Simulation summary

* amorphous InGaZnO4 (cooled at 270 K/ps), O atom (bonded to 2 Ga and 1 Zn; 2.39 Å from the defect) at an O vacancy (charge +2; the missing O was bonded to 2 In and 2 Zn; nearest metals In at 2.4 Å, Zn at 2.4 Å, In at 2.4 Å, Zn at 2.5 Å and Zn at 3.2 Å): DFT (r2SCAN) (remark: such values missed their lab check; a learned potential made the glass) quadrupole coupling C_Q of ¹⁷O 4.55 MHz, field-gradient asymmetry η 0.18